First-principles data

Within transition-state theory with Eckart tunneling on ωB97M-V//ωB97X-D3(BJ), the gas-phase protolysis Co(CH2CHCH2)(CO)3 + (CH3)2NNH2 → Co(CH3N(CH3)NH)(CO)3 + CH3CHCH2 (remark: this method missed its lab check on rates) is found to have a log10 of the reaction probability per collision (100 °C, high-pressure limit) of -19.7, a log10 of the reaction probability per collision (200 °C, high-pressure limit) of -17.1, a log10 of the reaction probability per collision (300 °C, high-pressure limit) of -15.3 and a log10 of the reaction probability per collision (400 °C, high-pressure limit) of -14.0.

the gas-phase addition OsO4 + H2S → OsO3(OH)(SH) was studied in transition-state theory with Eckart tunneling on ωB97M-V//ωB97X-D3(BJ) (remark: not checked against measurements; may be far slower at low pressure), where its log10 of the reaction probability per collision (100 °C, high-pressure limit) equals -20.4, its log10 of the reaction probability per collision (200 °C, high-pressure limit) equals -17.0, its log10 of the reaction probability per collision (300 °C, high-pressure limit) equals -14.7 and its log10 of the reaction probability per collision (400 °C, high-pressure limit) equals -13.0.